Within rVV10, Sn₃S₃Se₂Te in R3 is found to have a bulk modulus B of 35 GPa.

Within DFT-PBEsol, BaVAsO₆ in P312 is found to have a bulk modulus B of 107 GPa.

Fe₂Co₃Si in P3̄m1 was studied in DFT-PBEsol, where its bulk modulus B equals 219 GPa.

BaFeSeO₆ in P312 was studied in DFT-PBEsol, where its bulk modulus B equals 111 GPa.

Ca6ZrO8 in Fm-3m was studied in PET-OMat-S (machine-learned potential), where its bulk modulus B equals 94 GPa.

RaIn₂Br₆ in R3 was studied in HSE06+D3(BJ), where its bulk modulus B equals 9 GPa.

TiNi5 in Cmmm was studied in DFT-PBEsol, where its bulk modulus B equals 220 GPa.

NaCuGaBO4 in I-4 was studied in MACE-MPA-0 (machine-learned potential), where its bulk modulus B equals 116 GPa.

Within PET-OMat-S (machine-learned potential), TaTiWMo in P4mm is found to have a bulk modulus B of 195 GPa.

CsBeP in P6̄m2 was studied in DFT-PBEsol, where its bulk modulus B equals 45 GPa.

NaLiS in P4₂/mmc was studied in PET-MAD-S 1.6 (machine-learned potential), where its bulk modulus B equals 35 GPa.

In4GaAl3P8 in P-4m2 was studied in PET-OMat-S (machine-learned potential), where its bulk modulus B equals 70 GPa.

CsLaSeTe in R3m was studied in PET-OMAD-S (machine-learned potential), where its bulk modulus B equals 29 GPa.

Ga3AlPSb3 in Pmm2 was studied in DFT-PBEsol, where its bulk modulus B equals 58 GPa.

Hf₂GeSiO₈ in C2/m was studied in DFT-PBEsol, where its bulk modulus B equals 238 GPa.

CoPdGe₄ in R3̄m was studied in DFT-HSE06, where its bulk modulus B equals 121 GPa.

SnSi₃GeO₉ in C2 was studied in DFT-PBEsol, where its bulk modulus B equals 111 GPa.

Within DFT-PBEsol, BeZn₂CdSeTe₃ in Pm is found to have a bulk modulus B of 53 GPa.

PdCo₃Si₄ in R3 was studied in PET-OMAD-S (machine-learned potential), where its bulk modulus B equals 214 GPa.

Mg₃GeO in Pm3̄m was studied in SOGGA, where its bulk modulus B equals 83 GPa.

Within PET-OMAD-S (machine-learned potential), K₂YRuO₆ in Fm3̄m is found to have a bulk modulus B of 120 GPa.

Nb₅Mo in Cmmm was studied in DFT-PBEsol, where its bulk modulus B equals 195 GPa.

Within DFT-PBEsol, AgAl₅ in P3̄m1 is found to have a bulk modulus B of 89 GPa.

Within PET-OMat-S (machine-learned potential), LiNi₄Sb in F4̄3m is found to have a bulk modulus B of 131 GPa.

Y4GaN5 in C2/m was studied in PET-OMat-S (machine-learned potential), where its bulk modulus B equals 153 GPa.

Within DFT-PBEsol, TiCoIrSn in I-4m2 is found to have a bulk modulus B of 213 GPa.

Ba4Tl3InBiAs3 in Cm was studied in MACE-MPA-0+D3(BJ) (machine-learned potential), where its bulk modulus B equals 33 GPa.

Within DFT-PBEsol, NbWTiC₃ in Amm2 is found to have a bulk modulus B of 292 GPa.

Within HSEsol, HfZrRu₂Sb₂ in P4̄m2 is found to have a bulk modulus B of 165 GPa.

Sc₃Ni₂Cd in P4/mmm was studied in SevenNet-l3i5 (machine-learned potential), where its bulk modulus B equals 85 GPa.

Within SevenNet-l3i5 (machine-learned potential), Cs₂RuBr₆ in Fm3̄m is found to have a bulk modulus B of 9 GPa.

Within DFT-r2SCAN, BaSr₂S₃ in P3̄m1 is found to have a bulk modulus B of 49 GPa.